DFT results

| compound | case | functional | work function φ [eV] |
|---|---|---|---|
| GeSbTe3 | Se substituting for Sb in a sheet, 1 in 8 | r²SCAN | 4.98 |